First-principles data

1. α-quartz SiO2 (10-10) slab, vicinal silanol coverage 7.6 nm⁻², etch step (*O)SiF3 + H2O(g) → *OH + SiF3(OH)(g) (H2O breaking the last Si-O back bond; once the site has reacted with 2 HF), 1.31 nm² surface cell: RPBE//r2SCAN+rVV10 (remark: r2SCAN+rVV10 missed its lab check on barriers) E(TS) − E(adsorbed reactants) 1.44 eV, barrier height relative to the separated reactants 1.12 eV, backward activation energy Ea,b (adsorbed products as reference) 1.68 eV
2. β-Si3N4(0001) with 6.0 NH2 and 6.0 NH per nm², etch step (*N)2SiF2 + PF3(g) → (*N)SiF3 + *N(PF2) (PF3 breaking the Si-N back bond; once the site has reacted with 1 HF; the site also has a dative bond to *NH2), 1.50 nm² cell: HSE06-D3(BJ)//r2SCAN+rVV10 (remark: r2SCAN+rVV10 missed its lab check on barriers; other bonds change too) E(TS) − E(adsorbed reactants) 2.34 eV, barrier height relative to the separated reactants 1.94 eV, reverse barrier from an intermediate 1.48 eV
3. otherwise clean Ge(001)-2×1, reaction NH2* → NH* + H* (decomposition of an adsorbed fragment; the group's H moves to a surface Ge atom that is two bonds from its site, and its N atom bonds to a surface Ge atom that is bonded to its site) at neighbouring atoms of two dimers in one row (Ge-NH2 and Ge-H), 2.56 nm² cell: HSE06-D3(BJ)//r2SCAN+rVV10 (remark: r2SCAN+rVV10 missed its lab check on barriers; a spin crossing wasn't calculated; a state with two lone dangling bonds may have a lower, spin-polarized form; may be too high, as neighbouring dimers tilt alike at a saddle) E_act 2.11 eV
4. dimerized Si(100)-(2×1) with one terminal Si-F bond per dimer atom, etch step (*O)(*Si)(*SiF)SiF + HF(g) → (*O)(*Si)SiF2 + *SiHF (HF breaking the Si-Si dimer bond; O inserted in one of its back bonds), 1.18 nm² surface cell: rev-vdW-DF2//r2SCAN+rVV10 (remark: r2SCAN+rVV10 missed its lab check on barriers) E(TS) − E(adsorbed reactants) 1.52 eV